DFT results

[r²SCAN] Au₄Hf (I4/m, no. 87): lowest optical phonon at the zone centre (negative if imaginary) = 71.34 cm⁻¹
[DSH] Tl₂YLaS₄ (P2/m, no. 10), +2.4% biaxial strain parallel to (001): theoretical smallest direct gap = 2.950 eV